First-principles data

Within HSE06 on r2SCAN geometries, an O atom (bonded to 2 Ga and 1 Zn at 1.80 to 2.06 Å) in glassy InGaZnO4 (defect-free, quenched sample 2) (remark: such values missed their lab check; a learned potential made the glass) is found to have a ¹⁷O QCC (C_Q) of 5.78 MHz.